First-principles data

r2SCAN+rVV10 gives tetragonal (P42/nmc) ZrO2 with La on 12.5% of the cation sites and W on 6.25% of the cation sites (stress-free, one quasi-random Zr26La4W2O64 cell) (remark: the tetragonal cell is distorted, and is tetragonal only on average) an effective coordination number of oxygen of 3.0 and a mean bond length around O of 2.132 Å.